DFT results

| Compound | Functional | E<sub>form</sub> [eV per atom] |
|---|---|---|
| Sr2PbO4-type cadmium stannate | DFT (PBEsol) | -1.40 |